According to PBEsol, with HSE06's band energies, CdGeP$_{2}$ chalcopyrite has a hole mobility weighted by the density-of-states effective mass to the power 3/2 of 110 cm2/V·s and a μ$_{p}$ in the basal plane of a uniaxial (tetragonal, trigonal or hexagonal) crystal of 410 cm2/V·s.
According to PBEsol, with HSE06's band energies, In$_{3}$AlO$_{6}$ (R$\bar{3}$) has a hole mobility weighted by the density-of-states effective mass to the power 3/2 of 120 cm2/V·s and a μ$_{p}$ in the basal plane of a uniaxial (tetragonal, trigonal or hexagonal) crystal of 3 cm2/V·s.
According to PBEsol, with HSE06's band energies, BeGeP$_{2}$ (I$\bar{4}$2d) has a hole mobility weighted by the density-of-states effective mass to the power 3/2 of 210 cm2/V·s and a μ$_{p}$ in the basal plane of a uniaxial (tetragonal, trigonal or hexagonal) crystal of 430 cm2/V·s.
According to PBEsol, with HSE06's band energies, CdZnTe$_{2}$ (I$\bar{4}$2d) has a hole mobility weighted by the density-of-states effective mass to the power 3/2 of 66 cm2/V·s and a μ$_{p}$ in the basal plane of a uniaxial (tetragonal, trigonal or hexagonal) crystal of 120 cm2/V·s.